| Crystal | Symmetry | System | Functional | Remark | Result |
|---|---|---|---|---|---|
| CHCHCCCHCHCCH(a) → CHCCHCHCC(a) + C2H2(a) on the rhodium (100) surface | - | - | r2SCAN+rVV10//rev-vdW-DF2 | not checked against measurements | reaction energy with each species adsorbed separately -0.67 eV |
| silicon nitride wet-etch step in which two HF molecules cleave the Si-N bond of the model cluster Si(NH2)2(OH)-N(SiH3)2 in water | - | reactants plus 3 explicit H2O, preformed etchant complex conc. 1 M, associative mechanism | ωB97M-V/SMD//B3LYP-D4 | this method missed its lab check | electronic energy ΔE of the prereaction complex referenced to the free reactants -72.2 kJ mol⁻¹; ΔEel(separated reactants → TS1, Si–F formation + H transfer) -61.2 kJ mol⁻¹; ΔEel (separated reactants → INT1 adduct) -112.2 kJ mol⁻¹; electronic energy of the transition state involving 2 hydrogen transfers (TS2) referenced to the infinitely separated reactants -98.9 kJ mol⁻¹; E_elec rel. to isolated reactants (2nd intermediate, adduct) -148.9 kJ mol⁻¹; third-transition-state electronic energy ΔE measured from the isolated reactants (Si–F bond making) -135.7 kJ mol⁻¹ |
| α-cristobalite SiO2(101) with 4.9 single silanols per nm² | - | band of the bend of CH bonded to two C and Zr (the 6th highest in wavenumber of 6 such; 3 modes per cell) at the reacting site after the step O-SiMe3* + ZrCp(NMe2)3 → O-Zr(C5H5)(NMe2)2* + SiMe3(NMe2) (earlier: SiMe3(NMe2) binds at O-H and loses NMe2 as HNMe2), 1.6 nm² cell | r2SCAN+rVV10 | such values missed their lab check in r2SCAN+rVV10; the product may have lower forms | lowest harmonic frequency in the band 804 cm^-1; harmonic wavenumber of the highest mode in the band 825 cm^-1 |
| Ti2AlC | No. 194 | In diffusion by exchange with a vacancy, substitutional on the Al site, paired with V_Al | DFT (r2SCAN) | this method missed its lab check; diffusion in real samples may be far faster | activation energy of diffusion with equilibrium vacancies, referenced to bulk Al 3.81 eV |
| monoclinic HfO2 | P21/c | W on Hf's site next to a vacancy of O, charge +1, spin 1/2, on the O site with 4 Hf at a mean 2.20 Å, about C1 symmetry, nucleus: Hf with 7 O at 2.03 to 2.25 Å, 3.34 Å from the atom with the most spin | DD-PBE0 on HSE06 geometries | hardly checked against measurements for such a metal; the isotropic part lacks core polarization | ¹⁷⁷Hf isotropic hyperfine parameter a_iso 11.4 MHz; dipolar ¹⁷⁷Hf hyperfine coupling constant T (A∥ = a_iso + 2T) 0.51 MHz |
| polar orthorhombic HfO2 (space group 29) with cation-site Gd at 12.5% and compensating O vacancies on 3.12% of the O sublattice | - | epitaxial constraint: polar phase (111), biaxial strain 0%, orientation of lowest energy for this phase, 1 SQS, Hf28Gd4O62 | DFT (LDA) | not checked against measurements | minimum pseudocubic lattice parameter 5.030 angstrom; middle pseudocubic lattice parameter 5.079 angstrom; pseudocubic long-axis length 5.194 angstrom |
| C on Si's site with added F near the interface of SiO2 on the polar faces of 4H-SiC | - | 3.2 Å into the 4H-SiC from interface 1, the Si face, (0001), of 4H-SiC against SiO2 | DFT (r2SCAN) | one site in one model; its depth differs with its charge; not checked against measurements | binding energy (positive if bound) relative to interstitial F 7.3 Å into the 4H-SiC, Fermi level at mid-gap of 4H-SiC 1.02 eV; E_bind(F) w.r.t. F_i 7.3 Å into 4H-SiC, positive if bound, EF at CBM(4H-SiC) 0.01 eV |
| amorphous In-Ga-Zn oxide (In:Ga:Zn = 1:1:4) | - | O atom (bonded to 1 In, 1 Ga and 2 Zn; 2.32 Å from the defect) at an O vacancy holding one H (charge -1; as H on metal; the missing O was bonded to 2 Ga and 2 Zn; nearest metals Zn at 1.3 Å, Ga at 1.9 Å, Ga at 2.4 Å, Zn at 2.5 Å and Zn at 2.9 Å) | DFT (r2SCAN) | such values missed their lab check; a learned potential made the glass; metals trap two of the electrons, and in HSE06 such forms are almost never as stable as charge +1 | ¹⁷O quadrupolar coupling constant C_Q -2.11 MHz; electric field gradient asymmetry parameter 0.74 |
| Br/Ge(111) at a coverage of one Br on every top-layer Ge atom | - | etch step (*Ge)3GeBr + HF(g) → (*Ge)2GeBrF + *GeH (HF breaking the Ge-Ge back bond), 1.25 nm² surface cell | r2SCAN+rVV10 | other bonds change too | ZPE correction to the activation energy from the adsorbed state -0.10 eV; ΔZPE (separated reactants → TS) -0.07 eV |
| monoclinic zirconia | - | Pt incorporated on the Zr sublattice, overall spin moment 2 μB when the defect charge is +2, 1 μB when it is +1 | hybrid DFT (HSE06) | the same atoms are lower as another defect; the host itself traps this carrier about as well | (+2/+1) double donor level above the valence band 0.27 eV; (+2/+1) double donor level below the conduction band 5.02 eV |
| gaseous Cr(CO)4(N2) | - | name: tetracarbonyl(dinitrogen)chromium | r2SCAN-D4//ωB97X-D3(BJ) | not checked against measurements | EA_v 1.93 eV; adiabatic electron affinity 2.28 eV; anion VDE 2.39 eV |
| clean (001) face of TiSi2 in the C54 structure | - | C atom (bonded to 3 H and Si; one of 4 alike) of intact adsorbed SiMe3(NHSiMe3), 0.64 nm⁻² coverage | PBEsol ΔSCF on r2SCAN+rVV10 geometries | not checked against measurements; the thin slab distorts; the surface is metastable, as it has a lower form; a bond of the surface opens; the hole is probably overscreened in this small cell | core-level C 1s binding-energy shift (relative to C bonded to 3 H and Si in gaseous SiMe3(NHSiMe3), after adding the adsorbate-free surface's work function) -0.87 eV |
| bare β-Ga2O3(010) | - | ordered monolayer of the thiol C10H5F17S (R-SH → RS* + H*, R = 1H,1H,2H,2H-perfluorodecyl, H* on a surface anion), 1.46 molecules per nm², 1 per cell | r2SCAN+rVV10 on rev-vdW-DF2 geometries | not checked against measurements; the uncoated surface has a lower, rebuilt form | energy of reaction per attached molecule starting from the unfunctionalised substrate and the gas (negative if downhill) -3.93 eV |
| adsorbed C atom on the W(100) surface | - | C at its most stable site, 1.2 atoms/nm² | rev-vdW-DF2 | - | height of C relative to the top atomic plane of the clean surface 0.60 angstrom; shortest d(C–W) 2.17 angstrom; Bader charge on C -1.37 e |
| a-Ga-Zn-O (cation ratio Ga:Zn = 2:1) | - | Zn atom (bonded to 4 O; 2.52 Å from the defect) at interstitial H (charge +1; as a hydroxyl; nearest metals Zn at 2.3 Å, Ga at 2.4 Å, Zn at 2.5 Å, Ga at 2.7 Å and Ga at 3.2 Å) | HSE06 on r2SCAN geometries | such values missed their lab check; a learned potential made the glass; includes a lasting rearrangement of the glass | electric quadrupole interaction constant C_Q(⁶⁷Zn) 29.0 MHz |
| interstitial oxygen in amorphous indium gallium zinc oxide (In:Ga:Zn = 10:1:1) | - | averaged across sites | DD-PBE0 | a learned potential made the glass; not checked against measurements; it may sooner change its charge at most sites; a lower hop is often missed | lowest single-hop barrier (charge -2, the spare oxide ion moves on) 0.92 eV; lowest single-hop barrier (charge 0, the O-O bond passes to another pair of O) 1.49 eV |